Computed values

La3Lu3MoSn2 (P-62m), (11-20) surface / r²SCAN / surface energy 1.05 J/m2
BiGaB2O6 (C2, monoclinic) / r2SCAN+rVV10 / volume 12.1 Å³/atom